DFT results

At the DFT-r2SCAN level, ordered TiNiGe0.5Si1.5 [Pm] ((001) biaxial strain, ε = +3%) shows an electronic density of states near the Fermi level (within about 0.2 eV) of 0.610 states/eV per atom.

At the DFT-r2SCAN level, ZnAl4 [Ccce] (remark: doubtful: the k-mesh, or the interpolation on it, may be too coarse) shows an electronic density of states near the Fermi level (within about 0.2 eV) of 0.350 states/eV per atom.

At the optB88-vdW level, ZrNb7 [P2/m] ((100) biaxial strain, ε = -2.25%) shows an electronic density of states near the Fermi level (within about 0.2 eV) of 1.435 states/eV per atom.

At the r2SCAN+rVV10 level, ordered Ta0.2Nb0.8C [P-6m2] shows an electronic density of states near the Fermi level (within about 0.2 eV) of 0.747 states/eV per atom.

At the DFT-PBEsol level, PbSn [P3m1] shows an electronic density of states near the Fermi level (within about 0.2 eV) of 0.452 states/eV per atom.

According to DFT-r2SCAN, Ni4SiGe3 [Pm] (+3% biaxial strain in the (001) plane) has an electronic density of states near the Fermi level (within about 0.2 eV) of 0.274 states/eV per atom.

At the WC level, a sheet of Sc2Sn2S5 (constrained to the Sc2Ge2S5 lattice) shows an electronic density of states near the Fermi level (within about 0.2 eV) of 0.128 states/eV per atom.

At the DFT-PBEsol level, Ti3SnO4 [Imm2] shows an electronic density of states near the Fermi level (within about 0.2 eV) of 0.454 states/eV per atom.

According to DFT-PBE, VNbP2 [P3m1] (at 6 GPa) has an electronic density of states near the Fermi level (within about 0.2 eV) of 0.663 states/eV per atom.

At the DFT-r2SCAN level, Ti3Nb3C4 [P-3m1] (at 5 GPa) shows an electronic density of states near the Fermi level (within about 0.2 eV) of 0.414 states/eV per atom.

At the rSCAN level, zirconium nitride [Fm-3m] (constrained to the TiN lattice) shows an electronic density of states near the Fermi level (within about 0.2 eV) of 0.252 states/eV per atom and a mean magnitude of the group velocity on the Fermi surface of 12.52 10⁵ m/s.

At the MS2 level, Heusler Ni2MnGe shows an electronic density of states near the Fermi level (within about 0.2 eV) of 0.587 states/eV per atom, a mean magnitude of the group velocity on the Fermi surface of 4.702 10⁵ m/s, a spin polarisation of the electronic states near the Fermi level of -20.61 % and a largest on-site spin moment of 3.531 μ_B.